DFT results

[hybrid DFT (HSE06)] AlN, Hf-Mg pair (Hf_{Al}–Mg_{Al}), charge +1, spin 1/2, about Cs symmetry, nucleus: Mg with 4 N at 1.99 to 2.18 Å, part of the defect, 2.18 Å from the atom with the most spin (remark: the isotropic part lacks core polarization): ²⁵Mg HFC principal component A_ii (smallest in magnitude) = 3.36 MHz, magnesium-25 hyperfine interaction along the principal axis of second-strongest coupling = 9.97 MHz, largest-magnitude principal value of the ²⁵Mg hyperfine tensor = 10.0 MHz
[hybrid DFT (HSE06)] MgO, Ga-vacancy pair (Ga_{Mg}–V_{Mg}), charge +2, spin 3/2, about C2v symmetry, nucleus: Mg with 6 O at 2.00 to 2.23 Å, 2.23 Å from the atom with the most spin, mean of 2 alike (remark: the isotropic part lacks core polarization): ²⁵Mg HFC principal component A_ii (smallest in magnitude) = 1.32 MHz, magnesium-25 hyperfine interaction along the principal axis of second-strongest coupling = 2.14 MHz, largest-magnitude principal value of the ²⁵Mg hyperfine tensor = 2.14 MHz